Simulation summary

Cu4V3MnO8 in R-3m | r2SCAN meta-GGA | net moment 0.10 μB/atom